Relaxed structures from a DFT study of interstitial O near the interface of HfO2/SiO2 on Si0.5Ge0.5(001) strained to Si

They can include metastable forms and reference structures, such as a clean host or a free molecule. Learned potentials proposed many of the starting structures, and made any amorphous part.

A periodic cell (Ge40H4Hf33O131Si82), relaxed in r2SCAN:
290
Lattice="10.8885 0 0 0 10.8885 0 1.0953 -0.3708 38.3968" pbc="T T T"
O 8.328 8.07 0.045
Si 9.471 9.223 0.138
Si 4.047 3.813 0.158
Si 1.977 7 0.234
Si 4.048 9.381 0.207
Si 1.609 1.691 0.255
Si 7.225 6.917 0.338
Si 7.496 1.756 0.411
Si 9.132 3.562 0.414
Si 0.212 8.053 1.426
Si 2.844 0.036 1.471
Si 5.659 2.692 1.526
Ge 5.611 8.171 1.513
Si 8.48 -0.01 1.555
Si 3.031 5.433 1.565
Ge 0.084 2.744 1.658
Si 8.325 5.352 1.658
Si 4.264 1.32 2.888
Si 9.772 6.731 2.919
Ge 1.556 9.457 2.861
Ge 7.023 9.544 2.925
Ge 6.955 4.02 3.038
Ge 1.561 4.139 2.962
Ge 4.33 6.78 3.006
Ge 9.763 1.26 3.081
Si 5.589 -0.039 4.323
Si 2.924 2.682 4.28
Si 8.39 8.107 4.271
Si 2.932 8.159 4.329
Si 8.373 2.662 4.397
Si 0.178 5.43 4.39
Ge 0.264 10.778 4.416
Ge 5.654 5.413 4.452
Ge 6.993 1.283 5.737
Ge 1.584 6.784 5.735
Si 4.277 9.483 5.747
Ge 1.616 1.344 5.767
Ge 4.22 4.022 5.757
Si 9.736 4.026 5.764
Ge 7.068 6.8 5.786
Ge 9.687 9.444 5.754
Si 2.946 -0.049 7.148
Si 2.94 5.438 7.144
Si 8.358 -0.06 7.151
Ge 5.632 2.665 7.153
Si 11.074 2.664 7.161
Si 8.398 5.377 7.151
Si 5.61 8.107 7.151
Ge 11.085 8.114 7.175
Si 9.699 1.297 8.532
Ge 1.626 4.037 8.508
Ge 7.026 9.418 8.537
Ge 4.269 1.298 8.577
Ge 7.003 4.053 8.564
Ge 9.708 6.74 8.576
Si 4.264 6.756 8.575
Ge 1.575 9.506 8.579
Si 11.004 -0.077 9.936
Si 8.348 2.64 9.925
Ge 11.164 5.413 9.923
Ge 5.638 10.77 9.942
Si 2.992 2.736 9.963
Si 5.598 5.383 9.966
Si 2.932 8.122 9.978
Si 8.353 8.073 10
Ge 1.583 1.302 11.189
Ge 9.755 4.035 11.233
Ge 6.987 1.252 11.344
Si 4.34 4.049 11.444
Ge 6.987 6.67 11.404
Ge 1.551 6.816 11.422
Ge 4.313 9.418 11.433
Si 9.677 9.438 11.374
Si 2.91 0.023 12.633
Ge 11.087 2.62 12.613
Si 8.434 5.31 12.726
Si 8.322 -0.121 12.762
Si 5.65 2.577 12.824
Si 2.945 5.442 12.764
Si 10.951 8.113 12.832
Ge 5.718 8.075 12.936
Ge 7.647 3.35 13.864
Ge 9.515 1.455 14.03
Ge 1.474 4.106 13.988
Ge 1.454 9.659 14.011
Si 4.168 1.308 14.16
Si 9.507 6.795 14.244
Ge 4.117 6.849 14.327
Ge 7.006 9.59 14.414
O 5.047 5.62 15.327
Si 2.564 2.568 15.357
Si 10.883 5.305 15.374
Si 11.23 0.343 15.472
Si 3.14 8.833 15.518
Si 4.99 10.433 15.479
O 1.438 1.486 15.861
Si 8.066 7.976 15.895
Si 8.292 3.818 15.983
O 9.89 4.166 16.071
H 0.835 5.983 16.391
O 6.587 7.444 16.434
O 7.512 5.14 16.509
Si 6.059 5.894 16.553
O 3.045 3.328 16.712
H 5.265 -0.022 16.879
O 11.087 10.386 16.877
O 7.987 2.561 16.965
O 2.387 8.785 16.998
O 8.933 8.136 17.288
Si 1.213 9.546 17.854
Si 2.61 3.544 18.258
O 1.066 4.081 18.381
O 10.106 6.034 18.376
Si 7.805 2.873 18.547
Si 5.358 4.916 18.554
Si 9.8 7.613 18.568
O 11.186 8.449 18.615
O 6.385 3.65 18.714
O 3.782 4.547 18.807
O 9.22 3.609 18.948
O 1.964 10.495 18.927
O 2.775 2.135 19.021
Si 10.534 4.602 19.026
O 7.537 1.512 19.332
O 5.878 5.845 19.785
Si 2.114 0.93 19.86
O 9.004 7.813 20.001
O 0.61 1.429 20.243
O 6.742 10.095 20.339
Si 7.608 0.564 20.622
O 10.803 4.833 20.595
O 9.208 0.294 20.799
O 2.965 0.639 21.199
Si 6.42 5.277 21.215
Si 10.451 1.108 21.407
O 7.871 4.609 21.41
Si 9.227 8.052 21.599
Hf 6.052 8.837 21.674
O 5.331 4.204 21.798
O 10.414 9 21.942
O 7.148 1.236 22.008
O 3.292 5.794 22.02
O 6.444 6.719 21.976
Hf 9.761 4.531 22.181
O 4.203 8.263 22.243
O 10.066 2.477 22.264
O 9.357 6.639 22.449
O 7.904 8.644 22.443
O 2.894 3.181 22.513
Si 3.931 4.404 22.549
O 1.6 7.741 22.494
O 11.122 0.34 22.669
Si 3.06 7.223 22.724
O 5.436 10.316 22.925
Hf 3.191 1.069 23.12
O 11.337 4.858 23.499
Hf 0.744 9.278 23.47
O 2.637 9.997 23.627
Hf 7.637 6.69 23.741
Hf 6.628 0.882 23.89
O 4.944 1.986 23.928
O 1.646 1.849 24.09
O 3.886 4.632 24.205
O 6.522 5.041 24.175
Hf 10.484 1.579 24.304
O 8.909 4.915 24.313
O 8.458 2.019 24.363
O 3.393 7.241 24.398
O 5.927 7.658 24.447
Hf 1.891 3.863 24.523
Hf 4.487 9.231 24.482
O 11.525 7.863 25.005
Hf 10.487 6.072 25.094
O 10.677 10.632 25.066
O 8.809 7.512 25.167
O 6.277 10.18 25.236
Hf 5.087 5.95 25.339
O 3.77 0.356 25.41
Hf 7.552 3.64 25.365
O 11.045 3.108 25.602
O 1.434 5.511 25.82
O 6.626 1.702 25.894
Hf 4.587 2.223 26.064
O 2.764 3.04 26.245
O 5.635 4.036 26.282
Hf 2.209 7.349 26.358
O 3.765 8.802 26.386
O 6.769 6.28 26.665
O 3.811 6.052 26.858
O 8.653 9.798 26.882
O 9.847 6.013 26.966
Hf 6.865 -0.227 27.105
Hf 10.573 10.446 27.125
O 1.503 0.798 27.18
Hf 8.349 7.612 27.151
O 1.325 9.141 27.215
O 8.049 3.774 27.256
Hf 3.068 10.5 27.256
O 9.974 1.476 27.365
Hf 0.986 2.736 27.497
O 4.741 0.913 27.698
O 6.546 8.825 27.893
Hf 6.56 4.929 28.238
O 1.998 6.928 28.418
O 10.014 7.96 28.383
O 7.318 1.147 28.534
O 10.44 3.925 28.547
Hf 8.928 2.508 28.718
O 2.287 3.809 28.657
O 4.95 3.682 28.796
Hf 3.425 5.488 28.834
O 8.069 6.182 28.9
Hf 10.001 5.862 29.101
O 5.273 6.398 29.186
O 2.811 9.741 29.215
O 10.668 10.352 29.206
Hf 0.877 8.525 29.321
Hf 5.647 1.898 29.538
O 0.973 1.877 29.676
O 7.344 3.477 29.743
Hf 5.812 8.334 29.723
O 5.463 10.487 29.989
O 3.779 1.514 30.23
Hf 2.406 2.975 30.529
O 11.123 6.938 30.456
O 9.327 1.892 30.612
O 2.959 5.118 30.718
O 7.427 8.193 30.698
Hf 10.947 0.498 30.918
Hf 3.667 10.372 30.858
O 9.576 4.674 31.07
O 4.449 8.472 31.221
O 0.945 9.366 31.227
O 5.893 2.511 31.571
Hf 7.972 3.244 31.731
O 1.992 0.856 31.926
O 1.096 3.691 31.974
Si 10.617 4.502 32.284
Si 7.75 8.397 32.267
O 3.538 3.376 32.404
O 7.113 4.93 32.398
O 9.208 7.836 32.54
Hf 11.201 7.866 32.476
O 9.919 0.092 32.602
O 2.429 7.213 32.591
O 7.498 9.948 32.62
Si 4.87 2.599 32.842
Hf 2.55 5.183 32.784
O 7.838 1.699 32.955
O 11.271 5.808 32.959
O 3.253 9.833 33.027
O 6.537 7.588 33.086
Si 8.443 0.238 33.236
O 4.303 1.11 33.205
Si 2.788 0.47 33.314
O 4.76 5.939 33.264
Hf 4.092 7.947 33.289
O 9.796 3.567 33.371
Si 6.409 5.934 33.414
O 5.475 3.314 34.178
O 11.231 8.712 34.269
O 1.956 0.762 34.626
O 2.477 5.175 34.743
O 7.217 5.826 34.828
O 8.294 0.042 34.857
Si 10.014 3.411 35.035
O 3.453 7.594 35.146
O 11.54 2.861 35.379
O 3.517 2.524 35.646
O 8.816 2.488 35.569
O 9.679 4.894 35.566
O 9.292 7.445 35.57
Si 5.144 2.779 35.699
Si 10.791 8.116 35.694
O 6.223 1.545 35.824
Si 1.987 1.937 35.753
Si 8.526 6.032 35.779
Si 2.477 6.427 35.762
Si 7.835 1.218 35.863
O 11.858 6.955 36.05
O 10.848 9.187 36.945
O 5.479 3.768 36.954
O 1.897 1.223 37.204
O 2.894 5.836 37.22
O 7.918 5.92 37.281
O 8.167 0.739 37.359
H 5.747 9.552 37.357
H 10.706 3.606 37.479
O 4.019 7.891 38.197
O 3.962 2.322 38.389

A periodic cell (Ge40H4Hf33O131Si82), relaxed in r2SCAN:
290
Lattice="10.8885 0 0 0 10.8885 0 1.0953 -0.3708 38.3968" pbc="T T T"
O 2.801 2.738 0.003
O 8.259 8.119 0.046
Si 9.418 9.256 0.139
Si 3.993 3.844 0.165
Si 1.921 7.031 0.24
Si 3.979 9.419 0.213
Si 1.553 1.724 0.264
Si 7.169 6.952 0.337
Si 7.442 1.791 0.422
Si 9.069 3.6 0.427
Si 0.149 8.082 1.43
Si 2.779 0.072 1.483
Si 5.597 2.724 1.533
Ge 5.544 8.202 1.51
Si 8.427 0.026 1.563
Si 2.975 5.469 1.572
Ge 10.908 2.773 1.663
Si 8.255 5.391 1.67
Si 4.196 1.361 2.895
Si 9.703 6.771 2.924
Ge 1.482 9.497 2.87
Ge 6.953 9.584 2.918
Ge 1.492 4.179 2.961
Ge 4.26 6.825 3.017
Ge 9.694 1.301 3.1
Ge 6.871 4.069 3.05
Si 5.52 0 4.321
Si 2.851 2.724 4.281
Si 2.858 8.203 4.339
Si 8.315 8.15 4.267
Si 8.293 2.713 4.403
Si 10.995 5.469 4.389
Ge 0.193 10.814 4.438
Ge 5.568 5.459 4.478
Ge 6.908 1.334 5.737
Ge 1.501 6.826 5.738
Ge 1.548 1.393 5.778
Ge 4.118 4.067 5.777
Si 9.654 4.08 5.767
Ge 6.996 6.859 5.792
Si 4.205 9.533 5.75
Ge 9.598 9.479 5.764
Si 8.277 -0.001 7.148
Si 2.883 0.002 7.159
Ge 5.539 2.708 7.158
Si 10.987 2.712 7.156
Si 8.317 5.435 7.159
Si 2.825 5.476 7.169
Ge 10.989 8.135 7.184
Si 5.544 8.174 7.158
Si 9.621 1.349 8.529
Ge 1.477 4.089 8.548
Si 4.195 6.798 8.544
Ge 1.479 9.55 8.548
Ge 4.192 1.355 8.608
Ge 6.92 4.1 8.554
Ge 9.611 6.778 8.618
Ge 6.945 9.513 8.556
Si 10.929 -0.026 9.921
Si 8.267 2.693 9.916
Si 5.515 5.43 9.947
Si 2.845 8.16 9.908
Ge 5.595 -0.012 10.005
Si 2.861 2.778 9.966
Ge 10.983 5.404 10.025
Si 8.28 8.175 10.007
Ge 1.456 1.351 11.219
Ge 6.888 6.773 11.347
Ge 6.963 1.387 11.424
Ge 9.542 4.027 11.393
Si 4.212 4.099 11.399
Ge 1.481 6.855 11.354
Ge 4.176 9.491 11.352
Si 9.616 9.54 11.397
Si 2.825 0.059 12.625
Ge 10.952 2.592 12.713
Si 2.835 5.486 12.724
Si 8.284 -0.019 12.837
Si 5.539 2.708 12.807
Si 8.213 5.431 12.786
Ge 5.515 8.113 12.817
Si 10.984 8.196 12.765
Ge 1.451 4.072 13.981
Si 4.15 1.313 14.107
Si 9.617 6.819 14.099
Ge 1.547 9.582 14.057
Ge 9.688 1.222 14.302
Ge 6.889 4.031 14.259
Ge 4.046 6.803 14.291
Ge 6.879 9.56 14.252
Si 2.585 2.546 15.345
Si 10.806 5.237 15.312
Si 4.99 10.432 15.428
Si 8.642 2.953 15.489
Si 5.666 5.65 15.521
Si 7.995 7.85 15.47
Si 3.25 8.749 15.484
Si 0.543 0.165 15.591
O 6.788 6.799 15.613
O 1.508 1.447 15.902
O 9.721 4.129 15.91
H 0.68 5.875 16.404
O 3.092 3.333 16.683
H 5.296 -0.017 16.82
O 8.153 2.23 16.864
O 2.602 8.644 17.014
O 0.499 10.294 17.048
O 5.2 5.428 17.059
O 8.194 7.929 17.139
O 9.509 8.443 17.479
Si 1.506 9.39 17.963
Si 2.659 3.414 18.246
O 6.509 3.563 18.314
Si 7.914 2.761 18.373
O 1.129 3.985 18.381
O 10.216 5.987 18.394
Si 5.37 4.694 18.475
Si 10.117 7.561 18.736
O 9.285 3.55 18.792
O 0.676 8.275 18.809
O 2.796 1.951 18.89
O 3.862 4.278 18.932
Si 10.593 4.518 18.995
O 2.265 10.302 19.057
O 7.588 1.538 19.35
O 5.99 5.625 19.649
Si 2.248 0.811 19.875
O 9.21 7.739 20.083
O 0.716 1.261 20.221
O 6.808 10.087 20.343
Si 7.673 0.56 20.619
O 10.812 4.713 20.576
O 9.271 0.269 20.795
O 3.109 0.667 21.226
Si 6.46 5.214 21.151
Si 10.542 1.043 21.397
O 7.913 4.562 21.414
Si 9.298 8.008 21.676
Hf 6.093 8.819 21.655
O 5.357 4.179 21.778
O 6.47 6.677 21.87
O 7.211 1.216 22.014
O 3.325 5.785 22.011
O 10.412 9.018 22.067
O 10.142 2.423 22.238
Hf 9.794 4.467 22.186
O 4.242 8.249 22.224
O 7.928 8.567 22.444
O 2.921 3.174 22.524
Si 3.962 4.393 22.539
O 9.433 6.588 22.5
O 1.635 7.741 22.493
O 11.23 0.324 22.678
Si 3.095 7.216 22.714
O 5.507 10.283 22.928
Hf 3.241 1.072 23.151
O 11.366 4.821 23.497
Hf 0.811 9.273 23.517
O 2.71 9.984 23.634
Hf 7.649 6.638 23.703
Hf 6.674 0.861 23.89
O 4.996 1.974 23.934
O 1.691 1.844 24.118
O 3.919 4.625 24.197
O 6.541 5.009 24.171
Hf 10.533 1.566 24.297
O 8.933 4.865 24.311
O 8.502 1.999 24.359
O 3.423 7.232 24.391
O 5.956 7.621 24.407
Hf 1.931 3.856 24.534
Hf 4.534 9.21 24.479
O 11.545 7.848 25.02
Hf 10.501 6.053 25.075
O 8.803 7.464 25.146
O 10.72 10.627 25.074
O 6.305 10.16 25.246
Hf 5.113 5.933 25.338
O 3.803 0.359 25.42
Hf 7.583 3.615 25.367
O 11.074 3.09 25.609
O 1.452 5.501 25.814
O 6.665 1.681 25.9
Hf 4.621 2.212 26.082
O 2.801 3.034 26.258
O 5.666 4.024 26.284
Hf 2.233 7.333 26.363
O 3.792 8.79 26.38
O 6.774 6.279 26.67
O 3.83 6.034 26.856
O 8.682 9.779 26.87
O 9.865 6.003 26.952
Hf 6.901 -0.236 27.111
Hf 8.37 7.594 27.136
Hf 10.597 10.436 27.135
O 1.53 0.787 27.19
O 1.354 9.133 27.218
O 8.07 3.766 27.26
Hf 3.095 10.488 27.257
O 9.994 1.464 27.38
Hf 1.006 2.724 27.503
O 4.768 0.902 27.709
O 6.567 8.825 27.902
Hf 6.577 4.921 28.237
O 2.019 6.915 28.421
O 10.043 7.949 28.37
O 7.339 1.138 28.546
O 10.46 3.92 28.548
Hf 8.947 2.503 28.727
O 2.302 3.798 28.665
O 4.967 3.674 28.792
Hf 3.446 5.473 28.838
O 8.091 6.177 28.891
Hf 10.022 5.858 29.094
O 5.289 6.391 29.19
O 2.834 9.732 29.218
O 10.683 10.341 29.212
Hf 0.898 8.517 29.325
Hf 5.662 1.888 29.547
O 0.979 1.869 29.682
O 7.356 3.469 29.747
Hf 5.818 8.332 29.725
O 5.477 10.491 30.006
O 3.788 1.514 30.234
Hf 2.409 2.969 30.538
O 11.134 6.936 30.457
O 9.339 1.89 30.622
O 2.967 5.115 30.721
O 7.432 8.19 30.701
Hf 10.952 0.492 30.926
Hf 3.676 10.373 30.864
O 9.58 4.677 31.065
O 4.456 8.473 31.227
O 0.956 9.364 31.232
O 5.893 2.518 31.579
Hf 7.976 3.247 31.736
O 1.996 0.86 31.93
O 1.094 3.695 31.977
Si 10.616 4.507 32.283
Si 7.75 8.394 32.271
O 3.532 3.375 32.411
O 7.109 4.931 32.398
O 9.209 7.83 32.54
Hf 11.201 7.869 32.48
O 9.921 0.089 32.61
O 2.428 7.216 32.593
O 7.501 9.944 32.629
Si 4.868 2.604 32.849
Hf 2.549 5.186 32.788
O 7.839 1.697 32.953
O 11.27 5.812 32.961
O 3.255 9.838 33.033
O 6.534 7.588 33.086
Si 8.443 0.238 33.244
O 4.304 1.115 33.215
Si 2.789 0.475 33.321
O 4.753 5.941 33.264
Hf 4.09 7.95 33.293
O 9.785 3.579 33.369
Si 6.402 5.934 33.413
O 5.463 3.328 34.184
O 11.216 8.725 34.269
O 1.945 0.771 34.626
O 2.466 5.187 34.747
O 7.203 5.827 34.828
O 8.281 0.054 34.865
Si 9.996 3.424 35.035
O 3.445 7.601 35.148
O 11.52 2.872 35.377
O 3.496 2.532 35.648
O 8.794 2.504 35.565
O 9.663 4.907 35.567
O 9.275 7.457 35.568
Si 5.122 2.793 35.704
Si 10.771 8.132 35.694
O 6.202 1.559 35.827
Si 1.966 1.947 35.752
Si 8.509 6.044 35.781
Si 2.46 6.44 35.765
Si 7.814 1.234 35.865
O 11.842 6.973 36.048
O 10.815 9.203 36.946
O 5.444 3.782 36.962
O 1.859 1.241 37.205
O 2.864 5.855 37.228
O 7.892 5.939 37.279
O 8.137 0.767 37.366
H 5.675 9.597 37.364
H 10.641 3.642 37.49
O 3.945 7.935 38.201

A periodic cell (Ge40H4Hf33O131Si82), relaxed in r2SCAN:
290
Lattice="10.8885 0 0 0 10.8885 0 1.0953 -0.3708 38.3968" pbc="T T T"
O 2.85 2.757 0.007
O 8.316 8.132 0.056
Si 9.464 9.281 0.143
Si 4.037 3.871 0.164
Si 1.979 7.063 0.244
Si 4.046 9.444 0.224
Si 1.599 1.747 0.274
Si 7.489 1.816 0.428
Si 9.124 3.624 0.433
Si 7.217 6.975 0.351
Si 0.212 8.118 1.433
Si 2.841 0.098 1.489
Si 5.652 2.761 1.54
Ge 5.608 8.235 1.534
Si 8.483 0.054 1.572
Si 3.034 5.499 1.579
Ge 0.077 2.805 1.678
Si 8.317 5.418 1.677
Si 4.262 1.388 2.903
Si 9.775 6.798 2.927
Ge 1.549 9.524 2.879
Ge 7.023 9.611 2.943
Ge 1.559 4.205 2.976
Ge 4.326 6.849 3.031
Ge 9.758 1.327 3.11
Ge 6.938 4.097 3.061
Si 5.59 0.037 4.34
Si 2.925 2.752 4.296
Si 8.401 8.178 4.282
Ge 0.267 -0.043 4.446
Si 8.364 2.744 4.416
Si 0.179 5.501 4.403
Si 2.93 8.233 4.352
Ge 5.647 5.493 4.493
Ge 1.628 1.415 5.793
Ge 6.983 1.37 5.758
Ge 4.2 4.097 5.79
Si 9.732 4.106 5.783
Ge 1.578 6.856 5.754
Ge 7.092 6.882 5.809
Ge 9.683 9.511 5.782
Si 4.281 9.562 5.768
Si 2.962 0.031 7.187
Si 8.362 0.036 7.162
Si 11.071 2.737 7.169
Ge 5.623 2.75 7.185
Si 2.915 5.512 7.182
Si 8.409 5.457 7.192
Si 5.646 8.21 7.162
Ge 11.08 8.172 7.205
Ge 1.571 4.113 8.548
Si 4.317 6.826 8.542
Ge 4.277 1.392 8.632
Si 9.708 1.376 8.552
Ge 7.011 4.124 8.6
Ge 9.707 6.817 8.643
Ge 1.574 9.571 8.59
Ge 7.031 9.556 8.573
Si 3.008 8.198 9.915
Ge 5.692 0.039 10.032
Si 11.002 -0.004 9.951
Si 8.358 2.705 9.963
Si 2.954 2.822 9.988
Ge 11.105 5.44 10.028
Si 5.614 5.476 9.987
Si 8.361 8.214 10.023
Ge 1.545 1.381 11.218
Ge 1.692 6.842 11.324
Si 4.325 4.127 11.436
Ge 9.639 4.088 11.387
Ge 6.97 6.845 11.397
Ge 4.306 9.539 11.404
Si 9.69 9.549 11.435
Ge 7.058 1.389 11.503
Si 2.919 0.107 12.636
Si 11.174 8.181 12.647
Ge 11.037 2.643 12.683
Si 3.004 5.52 12.807
Si 8.323 5.498 12.794
Si 8.331 -0.061 12.946
Si 5.646 2.763 12.87
Ge 5.649 8.198 12.931
Ge 1.587 4.048 13.97
Si 9.92 6.756 13.987
Ge 1.602 9.613 14.007
Si 4.23 1.355 14.139
Ge 9.73 1.315 14.249
Ge 6.982 4.159 14.295
Ge 4.194 6.898 14.4
Ge 6.919 9.604 14.529
O 9.366 7.837 15.108
Si 10.961 5.178 15.312
Si 2.63 2.516 15.367
Si 0.519 0.202 15.482
Si 8.698 3.01 15.492
Si 3.206 8.807 15.547
Si 4.955 10.502 15.533
Si 5.856 5.793 15.653
O 1.568 1.389 15.897
O 9.832 4.123 15.937
O 7.096 6.779 16.049
Si 8.065 8.077 16.027
H 0.766 5.873 16.418
O 3.037 3.342 16.71
O 8.136 2.268 16.832
H 5.218 0.096 16.92
O 11.143 10.307 16.897
O 2.401 8.689 17.004
O 5.161 5.427 17.077
O 8.635 8.215 17.554
Si 1.21 9.409 17.869
Si 2.559 3.428 18.258
O 6.439 3.536 18.311
O 9.974 5.989 18.325
Si 7.853 2.747 18.351
O 1.043 4.054 18.377
Si 5.303 4.67 18.487
Si 9.691 7.565 18.612
O 11.121 8.322 18.562
O 9.211 3.53 18.813
O 2.634 1.945 18.875
O 3.793 4.255 18.948
Si 10.476 4.567 18.962
O 1.919 10.301 19.02
O 7.518 1.491 19.287
O 5.93 5.606 19.653
Si 2.044 0.807 19.842
O 8.991 7.732 20.084
O 11.436 1.331 20.222
O 6.695 10.085 20.338
O 10.707 4.797 20.539
Si 7.55 0.567 20.601
O 9.138 0.272 20.835
O 2.927 0.629 21.181
Si 6.397 5.213 21.159
Si 10.404 1.069 21.412
O 7.846 4.562 21.419
Si 9.199 8.019 21.658
Hf 6.017 8.815 21.666
O 5.293 4.18 21.785
O 6.406 6.681 21.871
O 7.062 1.257 21.971
O 3.257 5.785 22.006
O 10.357 9.001 21.993
Hf 9.733 4.5 22.167
O 4.164 8.249 22.222
O 10.044 2.454 22.253
O 2.853 3.171 22.496
Si 3.892 4.391 22.531
O 9.348 6.608 22.501
O 1.561 7.735 22.491
O 7.853 8.594 22.469
O 11.098 0.327 22.677
Si 3.022 7.213 22.713
O 5.407 10.296 22.916
Hf 3.15 1.065 23.099
O 11.303 4.835 23.487
Hf 0.719 9.272 23.488
O 2.615 9.99 23.619
Hf 7.579 6.651 23.713
Hf 6.586 0.872 23.865
O 4.899 1.969 23.917
O 1.616 1.841 24.088
O 3.845 4.619 24.19
O 6.471 5.014 24.168
Hf 10.453 1.569 24.307
O 8.421 1.988 24.347
O 8.866 4.874 24.312
O 3.35 7.231 24.389
O 5.879 7.629 24.404
Hf 1.856 3.854 24.521
Hf 4.45 9.222 24.478
O 11.475 7.855 25.008
Hf 10.435 6.059 25.072
O 8.739 7.475 25.15
O 10.657 10.627 25.076
O 6.238 10.167 25.227
Hf 5.041 5.934 25.334
O 3.733 0.343 25.416
Hf 7.511 3.617 25.358
O 11.012 3.093 25.604
O 1.385 5.503 25.806
O 6.584 1.689 25.877
Hf 4.545 2.209 26.058
O 2.727 3.035 26.247
O 5.593 4.023 26.282
Hf 2.163 7.336 26.357
O 3.725 8.787 26.378
O 6.712 6.283 26.664
O 3.763 6.037 26.853
O 8.619 9.789 26.866
O 9.808 6.015 26.953
Hf 6.835 -0.228 27.092
Hf 8.31 7.602 27.137
Hf 10.537 10.439 27.134
O 1.471 0.792 27.194
O 8.007 3.769 27.249
O 1.292 9.137 27.216
Hf 3.034 10.489 27.256
O 9.939 1.47 27.372
Hf 0.954 2.732 27.503
O 4.704 0.914 27.699
O 6.508 8.834 27.894
Hf 6.521 4.929 28.235
O 1.954 6.92 28.416
O 9.982 7.962 28.371
O 7.28 1.15 28.525
O 10.403 3.928 28.542
Hf 8.891 2.51 28.718
O 2.252 3.81 28.664
O 4.915 3.69 28.808
Hf 3.392 5.489 28.84
O 8.036 6.184 28.89
Hf 9.97 5.868 29.093
O 5.238 6.407 29.185
O 2.783 9.733 29.216
O 10.633 10.352 29.215
Hf 0.844 8.526 29.323
Hf 5.612 1.897 29.541
O 0.939 1.883 29.687
O 7.312 3.482 29.743
Hf 5.781 8.344 29.727
O 5.428 10.499 29.998
O 3.744 1.52 30.236
Hf 2.374 2.983 30.539
O 11.083 6.948 30.457
O 9.291 1.894 30.612
O 2.921 5.128 30.724
O 7.398 8.213 30.704
Hf 10.914 0.504 30.926
Hf 3.627 10.378 30.862
O 9.55 4.68 31.072
O 4.42 8.482 31.226
O 0.924 9.374 31.23
O 5.864 2.519 31.575
Hf 7.941 3.255 31.733
O 1.961 0.868 31.939
O 1.069 3.7 31.986
Si 10.589 4.514 32.289
Si 7.724 8.414 32.273
O 3.513 3.391 32.411
O 7.089 4.942 32.41
O 9.183 7.853 32.544
Hf 11.176 7.878 32.481
O 9.893 0.108 32.615
O 2.405 7.224 32.597
O 7.474 9.963 32.64
Hf 2.524 5.195 32.797
Si 4.845 2.613 32.85
O 7.814 1.716 32.964
O 11.245 5.822 32.961
O 3.227 9.848 33.033
O 6.512 7.603 33.09
O 4.276 1.127 33.218
Si 8.418 0.257 33.254
Si 2.763 0.486 33.326
O 4.738 5.954 33.278
Hf 4.069 7.961 33.293
O 9.77 3.589 33.383
Si 6.388 5.949 33.426
O 5.454 3.332 34.182
O 11.212 8.732 34.27
O 1.938 0.786 34.643
O 2.45 5.207 34.758
O 7.199 5.851 34.839
O 8.27 0.072 34.876
Si 9.993 3.44 35.046
O 3.43 7.626 35.151
O 11.518 2.887 35.391
O 8.794 2.52 35.582
O 9.66 4.925 35.577
O 9.274 7.478 35.578
O 3.497 2.555 35.656
Si 5.125 2.811 35.708
Si 10.772 8.15 35.702
O 6.202 1.577 35.844
Si 1.969 1.966 35.766
Si 8.508 6.065 35.791
Si 2.456 6.462 35.775
Si 7.815 1.251 35.882
O 11.838 6.989 36.068
O 10.833 9.232 36.944
O 5.462 3.811 36.955
O 1.883 1.264 37.224
O 2.887 5.889 37.236
O 7.907 5.968 37.297
O 8.153 0.787 37.382
H 5.752 9.618 37.378
H 10.697 3.671 37.499
O 4.024 7.951 38.202
